Computed values

## FeSn3Se (space group Pm-3m)
r2SCAN meta-GGA results
splitting of the top two valence bands: 0.00 eV